Mn₂HfTiO₆ (R3, rhombohedral)
functional: SevenNet-0 (machine-learned potential)
shear modulus (Hill average): 47.04 GPa
Young's modulus (Hill average): 127.1 GPa
elastic constant C11: 244.2 GPa
elastic constant C12: 132.4 GPa
elastic constant C13: 92.15 GPa
elastic constant C33: 184.7 GPa